DFT results

DFT (r2SCAN) gives YAlB2O6 in R-3 a volume of 9.7 A^3/atom.
DFT (PBEsol) gives the Mn-Fe-Pd-Ni compound MnFe3Pd3Ni in Pmm2 a volume of 12.8 A^3/atom.
SevenNet-0 (machine-learned potential) gives the V-Ag compound VAg5 in P2/m (at a pressure of 1.5 GPa) a volume of 17.2 A^3/atom.
r2SCAN+D3(BJ) gives hafnium sulfide (HfS3) in P2_1/m a volume of 20.2 A^3/atom.
DFT (PBEsol) predicts that Pb5CdSeTe5 in P3m1 has a volume of 31.4 A^3/atom.
hybrid DFT (HSE06) gives CaCdOS in P6_3mc (uniaxial [0001] strain of +1.5%) a volume of 19.9 A^3/atom.
rVV10 gives C16H16N2Se4 in P-1 a volume of 11.1 A^3/atom.
DFT (r2SCAN) predicts that Mg3ZnHg2S4Se2 in P1 has a volume of 24.2 A^3/atom.